Computed values

With GFN1-xTB (tight binding), we obtain for Ga3PAs2 (#119) a Hill shear modulus of 30.83 GPa, a polycrystalline Young's modulus (Hill) of 79.05 GPa, a C11 of 106.9 GPa, a C12 of 29.51 GPa, a C13 of 45.47 GPa and a C33 of 89.89 GPa.